| formula | space group | system | method | result |
|---|---|---|---|---|
| Si | Fd-3m, cubic | ordered alloy formed by replacing 1 out of every 16 Si atoms with Be, neutral Si15Be cell of symmetry F-43m | DFT (r2SCAN) | lattice constant a_avg expressed for the parent unit cell 5.404 Å; misfit volume per Be solute atom with respect to the pure host -6.4 Å³ |
| AlN | P6_3mc, hexagonal | ordered alloy formed by replacing 1 out of every 2 Al atoms with Y, wurtzite structure, neutral AlYN2 cell of symmetry P3m1, Y fills whole (0001) planes | DFT (PBEsol) | lattice constant a_avg expressed for the parent unit cell 3.461 Å; mean c lattice constant per host cell 5.435 Å |
| InP | F-43m, cubic | ordered alloy formed by replacing 1 out of every 8 In atoms with Sc, neutral In7ScP8 cell of symmetry F-43m | RPBE | lattice constant a_avg expressed for the parent unit cell 6.016 Å |